First-principles data

Compound & Symmetry & Case & Theory & Result & measured \\
\hline
LaIr$_{3}$ & R-3m & +3% [1-100] uniaxial strain & vdW-DF-cx & calculated bandgap 0.00 eV & unstrained LaIr3 (R-3m): band gap = 0 eV (a metal, no gap) \\
Si$_{5}$C$_{4}$Ge & Cm & under biaxial strain of +0.8% in the (001) plane & PET-OMAD-S (machine-learned potential) & V/N 12.1 Å3/atom & - \\
Ta$_{3}$Ti$_{2}$C$_{5}$ & C2/m & +1.5% [010] uniaxial strain, lateral dimensions fixed & AM05 & electronic DOS in a window of about ±0.2 eV centered on the Fermi energy 0.308 states/eV per atom & - \\
B32 LiCd & - & - & LDA & V/N 16.7 Å3/atom & - \\